## Ba3Sc2Bi4 (space group C2/m), (110) surface, 13.8 Å film
DFT-r2SCAN results
surface energy: 0.53 J/m2

## Cd3STe2 (space group P3m1), silver on the cadmium site (next to 1 S and 3 Te), 8.33% Ag
DD-r²SCANH results
theoretical gap between filled and empty levels: 0.000 eV

## WAs2 (space group C2/m), neutral gold interstitial defect, 36-atom cell
DFT-HSE06 results
density of states within about 0.4 eV of the Fermi level: 0.267 states/eV per atom

## Mg13Co (space group C2/m), neutral Mg vacancy (site 1 of 5), 28-atom cell, Mg-rich
PET-OMat-S (machine-learned potential) results
defect formation energy: 0.61 eV